Computed values

Calculations on Ba2RuNbO6 (space group Fm-3m) with OFR2 yield a magnetic moment per atom of 0.10 μ_B/atom.
Calculations on Ti4CdAu (space group Pmmn) (2 + 2 superlattice) with HSE06 yield a calculated energy band gap of 0.00 eV.
Calculations on MgHfZrPd (space group P4mm) with PET-MAD-S 1.6 (machine-learned potential) yield a G_VRH of 41.01 GPa, an E_VRH of 105.4 GPa, a c11 of 135.6 GPa, a c12 of 49.19 GPa, a c13 of 68.15 GPa and a c33 of 95.40 GPa.
Calculations on NbCo4Cu (space group F-43m) with SCAN (remark: doubtful: it includes the strain energy of another functional's geometry) yield a formation energy from the elements of -0.02 eV per atom.